HSE06 predicts that an interstitial Ni atom in monoclinic HfO2 (net spin 1 μB at charge +1 and 0 μB at charge 0) (remark: a lower electronic state was found; one vibration describes it poorly; the host also self-traps holes; such values missed their lab check) has a PL band width W(0 K) for hole capture by the 0 state of 0.38 eV.

r2SCAN gives Mg on Si's site next to a vacancy of Si in 4H-SiC [P63mc] (on the quasi-cubic site of Si and the quasi-cubic site of Si, net spin 1 μB at charge +1 and 0 μB at charge 0) (remark: the spin is unsure; may be a broken-symmetry spin state; the same atoms are lower as another defect; such values missed their lab check) a PL FWHM (0 K, electron capture, initial charge +1) of 0.37 eV.

r2SCAN gives a defect pair of the Ga vacancy and an Al-on-Ga substitution in ZnGaInO4 [P2/m, monoclinic] (with its cations ordered, net spin 0 μB at charge -1 and 1 μB at charge -2, in a metastable form at charge -1) (remark: one charge is never the lowest (negative U); a lower electronic state was found; less sure for a partly filled level; such values missed their lab check) a PL FWHM (0 K, electron capture, initial charge -1) of 0.32 eV.

DD-r2SCAN predicts that a defect pair of the In vacancy and a Mg-on-In substitution in bixbyite In2O3 (on the In site with 6 O neighbours at a mean 2.18 Å and the In site with 6 O neighbours at a mean 2.19 Å, net spin 4 μB at charge +2 and 3 μB at charge +1) (remark: the same atoms are lower as another defect; such values missed their lab check) has a PL FWHM (0 K, electron capture, initial charge +2) of 0.48 eV.

HSE06 gives a defect pair of an interstitial Ni atom and a substitutional Sn atom in Si-I (net spin 1 μB at charge +1 and 0 μB at charge 0) (remark: the pair isn't bound at some charges; such values missed their lab check) a PL FWHM (0 K, electron capture, initial charge +1) of 0.09 eV.

HSE06 gives a Mn-on-Ti substitution in rutile TiO2 (net spin 4 μB at charge -1 and 5 μB at charge -2) (remark: depends on the cell's size; the host also self-traps holes; such values missed their lab check) a PL band width W(0 K) for hole capture by the -2 state of 0.55 eV.

r2SCAN gives a defect pair of an interstitial O atom and an interstitial H atom in zinc-blende Si0.5Ge0.5 (an ordered alloy, net spin 0 μB at charge +1 and 1 μB at charge 0, in a metastable form at charge 0) (remark: one charge is never the lowest (negative U); one charge would lose its carrier to a band; depends on the cell's size; such values missed their lab check) a PL band width W(0 K) for hole capture by the 0 state of 0.04 eV.

DD-r2SCAN gives an Ir-on-Zr substitution in monoclinic ZrO2 (net spin 1 μB at charge -4 and 0 μB at charge -5) (remark: it has rearranged away from the named sites; one charge is never the lowest (negative U); the host also self-traps holes; such values missed their lab check) a PL band width W(0 K) for hole capture by the -5 state of 0.48 eV.

DD-r2SCAN predicts that a Nb-on-Al substitution in alpha-Al2O3 (net spin 2 μB at charge 0 and 3 μB at charge -1) (remark: such values missed their lab check) has a PL FWHM (0 K, electron capture, initial charge 0) of 0.74 eV and a PL band width W(0 K) for hole capture by the -1 state of 0.76 eV.

HSE06 gives a Bi-on-Al substitution in rhombohedral AlLaO3 [R-3c, rhombohedral] (net spin 0 μB at charge +2 and 1 μB at charge +1) (remark: one charge is never the lowest (negative U); such values missed their lab check) a PL FWHM (0 K, electron capture, initial charge +2) of 0.75 eV and a PL band width W(0 K) for hole capture by the +1 state of 0.65 eV.

HISS gives a Cr-on-Al substitution in wurtzite AlN (net spin 4 μB at charge -1 and 5 μB at charge -2) (remark: such values missed their lab check) a PL band width W(0 K) for hole capture by the -2 state of 0.54 eV.

HISS predicts that a Sb-on-Y substitution in cubic Y2O3 [Ia-3, cubic] (on the Y site with 6 O neighbours at a mean 2.28 Å, net spin 0 μB at charge -2 and 1 μB at charge -3) (remark: it has rearranged away from the named sites; one charge is never the lowest (negative U); one vibration describes it poorly; the host also self-traps holes; such values missed their lab check) has a PL band width W(0 K) for hole capture by the -3 state of 0.44 eV.